InGaZnO$_{4}$ in the amorphous phase, Zn atom (bonded to 4 O; 3.90 Å from the defect) (the higher in coupling of 2 such) at an O vacancy holding one H (charge -1; as H on metal; the missing O was bonded to 2 In, 1 Ga and 1 Zn; nearest metals In at 1.8 Å, Zn at 1.9 Å, Ga at 2.3 Å, In at 2.6 Å and Zn at 3.0 Å) / HSE06 on r2SCAN geometries (remark: such values missed their lab check; a learned potential made the glass; it may ionize in a larger cell; metals trap two of the electrons, and in HSE06 such forms are almost never as stable as charge +1) / electric quadrupole interaction constant C_Q(⁶⁷Zn): 23.3 MHz
Ga-Zn-O in the amorphous phase (Ga:Zn at. ratio 1:5), O atom (bonded to 2 Ga and 1 Zn; 4.00 Å from the defect) at interstitial H (charge -1; as H on metal; nearest metals Zn at 1.6 Å, Ga at 1.7 Å, Ga at 3.1 Å, Zn at 3.2 Å and Zn at 3.4 Å) / r2SCAN (remark: not checked against measurements; a learned potential made the glass; usually not the lowest form at this charge; without the cell's charged background, about 0.2 eV higher per unit of positive charge; with the core hole its sign may differ) / initial-state contribution to the O 1s binding energy shift from the average over O atoms in the defect-free film: 0.09 eV / initial-state O 1s core-level binding energy shift relative to the same atom in the defect-free structure: 0.21 eV
Zr(CH3)Cl3 adsorbed on Al-terminated D023-ZrAl3(110) / optB88-vdW//rev-vdW-DF2 (remark: the same calculation in rev-vdW-DF2 missed its lab check) / energy of formation from Zr(s), CH$_{4}$(g), HCl(g) and H$_{2}$(g): -6.08 eV
Al(CH$_{3}$)$_{3}$F* → Al(CH$_{3}$)$_{2}$F* + CH$_{3}$* on Al/Ru-terminated RuAl(110) / r2SCAN+rVV10//rev-vdW-DF2 (remark: this method puts whole depositions too far uphill; a bond is so stretched that an adsorbate may be little more than its pieces; the slab's lower magnetic state isn't used) / Δ$_{r}$E for separately adsorbed species: -1.14 eV
W2N (I41/amd), free-standing 0.93 nm diameter [100] nanowire, 24 atoms per repeat, as W16N8, 300 K, current along the wire / r2SCAN (remark: not checked against measurements) / G$_{ball}$: 4.10 G₀ / area-specific ballistic conductance G$_{bal}$/A: 0.471 ×10¹⁵ S/m² / ballistic G/A as a fraction of the bulk value: 0.536 / (σ/τ)/(σ/τ)_bulk at equal constant τ: 0.426
second transition state in the aqueous cleavage of the Si-O bond of Si(CH3)2(OH)-OSi(OH)3 (a cluster model of a low-k organosilicate) by two HF, 3 further explicit waters, etchant at 1 mol/L, its parts already together, associative path; at this point: Si-O breaks and 2 H transfers / B3LYP-D4/C-PCM / Si–O(leaving group) distance: 1.968 Å / absolute value of the imaginary frequency: 570 1/cm
the reaction Ni(CO)4* → Ni(CO)3* + CO* on Al/Ni-terminated NiAl(110) precovered with 4.3 C2H5 per nm², 0.94 nm² cell / r2SCAN+rVV10//rev-vdW-DF2 (remark: the same calculation in rev-vdW-DF2 missed its lab check on clean surfaces' barriers; the layer rearranges into a higher form than its reference, and a lower one may exist; the clean surface was searched harder than the layer; the clean surface's value is doubtful) / E$_{TS}$(covered) − E$_{TS}$(clean), both relative to the gas phase: 0.26 eV
clean Ge(100)-p(2×2) with buckled dimers, Zr atom (bonded to 4 Cl, and to Ge of the surface) of intact adsorbed ZrCl4, surface concentration Γ = 0.78 nm⁻² / PBEsol ΔSCF on r2SCAN+rVV10 geometries (remark: its lab check passed, but had no case like this; its calibration, in a metal, may not carry over; less sure, as electrons probably drifted into a level that the hole pulls down; less sure for a transition metal in a compound) / Zr 3d5/2 binding energy (referenced to the vacuum level of the adsorbate-free surface, calibrated to one measured line): 185.85 eV